First-principles data

formula	space group	theory	result
LuCoIrGe2	I-4m2	DFT-LDA	calculated VBM–CBM gap 0.00 eV
Ti4InGeN2	P-6m2	PET-OMat-S (machine-learned potential)	min. optical phonon freq. at Γ (imag. as negative) 75.24 cm⁻¹